{"compound": "MgPd7As2Te2", "space_group": "I4/mmm", "method": "r²SCAN", "electrons per atom (filled shells, Pd 4d)": 9.3, "band centre from the Fermi level (filled shells, Pd 4d) [eV]": -3.10, "electrons per atom (filled shells, As 4s)": 1.7, "band centre from the Fermi level (filled shells, As 4s) [eV]": -11.37, "electrons per atom (filled shells, As 4p)": 3.4, "band centre from the Fermi level (filled shells, As 4p) [eV]": -3.72}
{"compound": "TaSe2", "space_group": "C2/m", "method": "r2SCAN+rVV10", "electrons per atom (filled shells, Ta 5d)": 3.9, "electrons per atom (filled shells, Se 4p)": 4.3, "band centre from the Fermi level (filled shells, Se 4p) [eV]": -3.56}
{"compound": "Y2Ga2Ge", "space_group": "C2/m", "method": "r²SCAN", "electrons per atom (filled shells, Y 4d)": 2.1, "band centre from the Fermi level (filled shells, Y 4d) [eV]": -2.03, "electrons per atom (filled shells, Ga 4s)": 1.1, "band centre from the Fermi level (filled shells, Ga 4s) [eV]": -6.82, "electrons per atom (filled shells, Ga 4p)": 2.3, "band centre from the Fermi level (filled shells, Ga 4p) [eV]": -2.82}
{"compound": "Rb2CaCd2S4", "space_group": "C2/m", "method": "r2SCAN+rVV10", "electrons per atom (filled shells, Rb 4p)": 6.0, "band centre from the valence band top (filled shells, Rb 4p) [eV]": -10.43, "electrons per atom (filled shells, Cd 4d)": 10, "band centre from the valence band top (filled shells, Cd 4d) [eV]": -7.93, "electrons per atom (filled shells, S 3p)": 5.3, "band centre from the valence band top (filled shells, S 3p) [eV]": -1.62}
{"compound": "BaMg3Ir", "space_group": "Pm-3m", "method": "r²SCAN", "electrons per atom (filled shells, Ba 5p)": 6.0, "band centre from the Fermi level (filled shells, Ba 5p) [eV]": -14.38, "electrons per atom (filled shells, Ir 5d)": 8.9, "band centre from the Fermi level (filled shells, Ir 5d) [eV]": -2.15}
{"compound": "Cs3Mo2O7Br", "space_group": "P6_3/mmc", "method": "r²SCAN", "electrons per atom (filled shells, Br 4p)": 5.8, "band centre from the valence band top (filled shells, Br 4p) [eV]": -0.09}
{"compound": "La2Mn3FeGe4", "space_group": "P-4m2", "method": "r²SCAN", "electrons per atom (filled shells, La 5d)": 2.2, "band centre from the Fermi level (filled shells, La 5d) [eV]": -2.70, "electrons per atom (filled shells, La 4f)": 0.2, "band centre from the Fermi level (filled shells, La 4f) [eV]": -1.74, "electrons per atom (filled shells, Mn 3d)": 5.6, "band centre from the Fermi level (filled shells, Mn 3d) [eV]": -3.23}
{"compound": "Y8C3OS3", "space_group": "R-3m", "method": "r²SCAN", "electrons per atom (filled shells, Y 4d)": 1.8, "band centre from the Fermi level (filled shells, Y 4d) [eV]": -2.93, "electrons per atom (filled shells, C 2p)": 3.4, "band centre from the Fermi level (filled shells, C 2p) [eV]": -2.12, "electrons per atom (filled shells, O 2p)": 5.0, "band centre from the Fermi level (filled shells, O 2p) [eV]": -5.54}
{"compound": "Cs3NaTi2Cl9", "space_group": "C2/m", "method": "r2SCAN+U+rVV10", "electrons per atom (filled shells, Cs 5p)": 6.0, "band centre from the Fermi level (filled shells, Cs 5p) [eV]": -8.54, "electrons per atom (filled shells, Ti 3d)": 2.5, "band centre from the Fermi level (filled shells, Ti 3d) [eV]": -2.68, "electrons per atom (filled shells, Cl 3p)": 5.6, "band centre from the Fermi level (filled shells, Cl 3p) [eV]": -4.10}
{"compound": "MnRuP", "space_group": "P2_1/c", "method": "r²SCAN", "electrons per atom (filled shells, Mn 3d)": 5.7, "band centre from the Fermi level (filled shells, Mn 3d) [eV]": -2.66, "electrons per atom (filled shells, Ru 4d)": 7.3, "band centre from the Fermi level (filled shells, Ru 4d) [eV]": -2.78, "electrons per atom (filled shells, P 3p)": 3.6, "band centre from the Fermi level (filled shells, P 3p) [eV]": -5.57}
{"compound": "Tl2MnSnSe4", "space_group": "I-42m", "method": "r2SCAN+rVV10", "electrons per atom (filled shells, Tl 6s)": 1.8, "band centre from the valence band top (filled shells, Tl 6s) [eV]": -4.65, "electrons per atom (filled shells, Tl 6p)": 1.0, "electrons per atom (filled shells, Mn 3d)": 5.3, "band centre from the valence band top (filled shells, Mn 3d) [eV]": -2.86, "electrons per atom (filled shells, Sn 5s)": 1.3}
{"compound": "Mg4In2Ga", "space_group": "Immm", "method": "r²SCAN", "electrons per atom (filled shells, In 5s)": 1.4, "band centre from the Fermi level (filled shells, In 5s) [eV]": -5.33, "electrons per atom (filled shells, In 5p)": 2.7, "band centre from the Fermi level (filled shells, In 5p) [eV]": -3.13, "electrons per atom (filled shells, Ga 4s)": 1.6, "band centre from the Fermi level (filled shells, Ga 4s) [eV]": -6.40}
{"compound": "Sr2Cu2CoO2Se2", "space_group": "I4/mmm", "method": "r²SCAN", "electrons per atom (filled shells, Se 4p)": 5.1, "band centre from the valence band top (filled shells, Se 4p) [eV]": -3.70}
{"compound": "Zr12In3Ga", "space_group": "P4/mmm", "method": "r²SCAN", "electrons per atom (filled shells, Zr 4d)": 3.1, "band centre from the Fermi level (filled shells, Zr 4d) [eV]": -1.44, "electrons per atom (filled shells, In 5s)": 1.1, "band centre from the Fermi level (filled shells, In 5s) [eV]": -6.31, "electrons per atom (filled shells, In 5p)": 2.5, "band centre from the Fermi level (filled shells, In 5p) [eV]": -2.33}
{"compound": "RbGaZrBr6", "space_group": "P-31c", "method": "r2SCAN+rVV10", "electrons per atom (filled shells, Br 4p)": 5.4, "band centre from the valence band top (filled shells, Br 4p) [eV]": -2.28}
{"compound": "TaZn16", "space_group": "Cmcm", "method": "r²SCAN", "electrons per atom (filled shells, Ta 5d)": 5.2, "band centre from the Fermi level (filled shells, Ta 5d) [eV]": -2.27, "electrons per atom (filled shells, Zn 3d)": 10, "band centre from the Fermi level (filled shells, Zn 3d) [eV]": -7.98}
{"compound": "NaCm3SiS7", "space_group": "P63", "method": "r²SCAN", "electrons per atom (filled shells, Cm 6d)": 1.8, "electrons per atom (filled shells, Cm 5f)": 7.1, "band centre from the valence band top (filled shells, Cm 5f) [eV]": -2.45, "electrons per atom (filled shells, Si 3p)": 2.1, "electrons per atom (filled shells, S 3p)": 4.7, "band centre from the valence band top (filled shells, S 3p) [eV]": -2.09}
{"compound": "ScO", "space_group": "Pmmn", "method": "r²SCAN", "electrons per atom (filled shells, Sc 3d)": 1.4, "band centre from the Fermi level (filled shells, Sc 3d) [eV]": -3.97, "electrons per atom (filled shells, O 2p)": 5.0, "band centre from the Fermi level (filled shells, O 2p) [eV]": -6.24}
{"compound": "La2ZnSnO6", "space_group": "R-3", "method": "r²SCAN", "electrons per atom (filled shells, Sn 5s)": 0.6, "band centre from the valence band top (filled shells, Sn 5s) [eV]": -6.44, "electrons per atom (filled shells, Sn 5p)": 0.8, "band centre from the valence band top (filled shells, Sn 5p) [eV]": -3.82, "electrons per atom (filled shells, O 2p)": 5.0, "band centre from the valence band top (filled shells, O 2p) [eV]": -2.12}
{"compound": "CaPd2Ag10", "space_group": "Fmmm", "method": "r²SCAN", "electrons per atom (filled shells, Pd 4d)": 9.5, "band centre from the Fermi level (filled shells, Pd 4d) [eV]": -2.41, "electrons per atom (filled shells, Ag 4d)": 9.9, "band centre from the Fermi level (filled shells, Ag 4d) [eV]": -4.72}
{"compound": "Ba2CoRhGa6", "space_group": "R-3m", "method": "r²SCAN", "electrons per atom (filled shells, Ba 5p)": 5.9, "band centre from the Fermi level (filled shells, Ba 5p) [eV]": -13.66, "electrons per atom (filled shells, Co 3d)": 8.0, "band centre from the Fermi level (filled shells, Co 3d) [eV]": -2.02, "electrons per atom (filled shells, Rh 4d)": 8.4, "band centre from the Fermi level (filled shells, Rh 4d) [eV]": -2.58}
{"compound": "U3Pd20Si6", "space_group": "Fm-3m", "method": "r²SCAN", "electrons per atom (filled shells, Si 3p)": 2.8, "band centre from the Fermi level (filled shells, Si 3p) [eV]": -4.44}
{"compound": "Rh2ZnSn4", "space_group": "R-3m", "method": "r²SCAN", "electrons per atom (filled shells, Sn 5p)": 2.6, "band centre from the Fermi level (filled shells, Sn 5p) [eV]": -3.34}
{"compound": "Li3Ca2NbO6", "space_group": "C2/m", "method": "r²SCAN", "electrons per atom (filled shells, Nb 4d)": 2.6, "band centre from the valence band top (filled shells, Nb 4d) [eV]": -3.13, "electrons per atom (filled shells, O 2p)": 5.2, "band centre from the valence band top (filled shells, O 2p) [eV]": -1.51}